First-principles data

Task: estimate the DFT-r2SCAN result for an O atom (bonded to 3 In; 3.12 Å from the defect) at an O vacancy holding one H (charge +1; as H on metal; the missing O was bonded to 2 In, 1 Ga and 1 Zn; nearest metals Zn at 2.1 Å, Ga at 2.2 Å, In at 2.6 Å, In at 2.7 Å and Ga at 3.3 Å) in a-InGaZnO4 (low density, 4.75 g/cc) (remark: such values missed their lab check; a learned potential made the glass).
Answer: ¹⁷O quadrupole coupling constant (C_Q) 5.25 MHz and quadrupolar asymmetry parameter ηQ 0.62